## Pb3CdSeTe3 (Cm)
LAK results
calculated band-gap energy: 0.93 eV

## SrSc2HfO6 (P4/mmm)
r2SCAN meta-GGA results
lattice parameter a: 3.935 Å
cell parameter along the c axis: 8.129 Å
volumetric mass density: 5.965 g/cm³
mean NN distance: 2.129 Å

## trirutile zinc tantalate, +1.5% (100) biaxial strain, out-of-plane dimension fixed
HSE06+BSE results
reflectance at 589 nm: 17.09 %
RI at 589 nm: 2.410

## In4Al2P5As (P3m1)
DFT (PBEsol) results
electron effective mass: 0.08 mₑ

## Al6 Ni5 (Immm, #71)
PET-OMat-S (machine-learned potential) results
E_f: -0.62 eV per atom

## Cu4 Ge1 Si3 Zr4 (Pm, #6)
HSE06 hybrid DFT results
calculated band-gap energy: 0.00 eV

## Ca1 Ga4 Pd1 (Cmcm, #63)
PET-OMat-S (machine-learned potential) results
lowest optical-branch frequency at the BZ center (negative for an imaginary mode): 52.00 cm-1

## Ge1 Mn1 Se4 (P2/m, #10), spins antiparallel between neighbouring (100) planes
HSE06 hybrid DFT results
maximum local spin moment: 3.556 μB

## Cd2 Hg6 Sr1 (Immm, #71)
r2SCAN meta-GGA results
volume per atom: 26.0 Å³ per atom

## CrB-type tantalum monoboride, (001) in-plane biaxial strain of +0.5%
DFT (PBEsol) results
D(E) averaged from about 0.2 eV below to about 0.2 eV above EF: 0.212 states/eV per atom
average Fermi velocity: 6.650 10⁵ m/s
strain energy: 0.876 meV/atom
average in-plane stress (σxx + σyy)/2 (tensile > 0): 3.102 GPa

## InN (indium nitride) (F4̄3m, #216), applied [110]–[001] shear of +4.5%
DFT (PBEsol) results
strain energy: 7.774 meV/atom
shear component of the stress tensor: 3.594 GPa

## PbS (Cmcm), at 6 GPa
r²SCAN+rVV10 results
remark: doubtful
absorption index k at 589 nm: 0.857